Calculated properties

crystal, symmetry, case, functional, cell volume per atom [Å3/atom]
TaIrZn, P63/mmc, -, DFT (PBE), 15.3
selenium disulphide, C2, -, DFT (r2SCAN), 28.1
MnNiIr, Imm2, -, DFT (PBE), 12.5
NaCaVF5, Cc, -, r2SCAN+U, 13.5
Ti6Ag2Zn, I4/mmm, spin polarisation off, DFT (r2SCAN), 16.7
TcNi6Ga, P4/mmm, -, DFT (r2SCAN), 11.2
GdCoIr4, P63/mmc, -, DFT (r2SCAN), 16.8
LiLuO2, R-3m, -, hybrid DFT (HSE06), 11.6
Li4AuCl5, C2/m, -, r2SCANh, 18.2
PrPd2In7, I4/mmm, -, DFT (r2SCAN), 23.4
PdAu2Bi3, Cmcm, -, DFT (r2SCAN), 23.6
BePdF6, P-1, -, DFT (r2SCAN), 11.9
BaCd(SO4)2, C2/c, -, hybrid DFT (HSE06), 15.5
MoSi2O5(AsO4), Ccc2, -, r2SCAN+U, 13.2
europous sulfate, Cmcm, -, DFT (PBE), 16.3
FeIr, Pm-3m, -, DFT (PBE), 13.5